Computed values

thermal ALD of TiSi2 on Si-terminated C49-TiSi2(021) (axes a < c < b) from Ti(N(CH3)2)3Cp, then SiH3N(CH3)2, doses: 10 Pa for 2 s then 100 Pa for 10 s, with 5 s purges by a mean-field microkinetic model on optB88-vdW//rev-vdW-DF2 (worse than guessing on published processes) (remark: this model missed its lab check; the model has no sink for the precursor's carbon, so any that stays limits growth; no growth of TiSi2, with solid Si3N4 favoured; that may be false, as this functional puts deposition too far uphill) => net Si loading per cycle at T = 100 °C 0.00 atoms/nm², net Ti loading per cycle at T = 100 °C 0.00 atoms/nm², net Si loading per cycle at T = 200 °C 0.00 atoms/nm², net Ti loading per cycle at T = 200 °C 0.00 atoms/nm²
thermal ALD of RuSi on Ru/Si-terminated CsCl-type RuSi(110) from [RuCl2(CO)3]2, then SiCl4, then H2, doses: 10 Pa for 2 s then 100 Pa for 10 s then 100 Pa for 10 s, with 5 s purges by a mean-field microkinetic model on optB88-vdW//rev-vdW-DF2 (worse than guessing on published processes) (remark: this model missed its lab check; growth from the precursor alone may be false; the model has no sink for the precursor's carbon, so any that stays limits growth; self-limited growth, off the film's composition) => net Si loading per cycle at T = 200 °C 0.00 atoms/nm²
thermal ALD of Ti5Si3 on Si/Ti-terminated Ti5Si3(0001) using TiF4, SiCl4 and H2 in sequence, doses: 10 Pa for 2 s then 100 Pa for 10 s then 100 Pa for 10 s, with 5 s purges by a mean-field microkinetic model on r2SCAN+rVV10//rev-vdW-DF2 (worse than guessing on published processes) (remark: this model missed its lab check; some by-products' volatility is assumed; etching; that may be false, as this functional puts deposition too far uphill; the outcome rests on a by-product's vapour pressure, which is very unsure) => net Si loading per cycle at T = 400 °C -0.34 atoms/nm², net Ti loading per cycle at T = 400 °C -0.57 atoms/nm²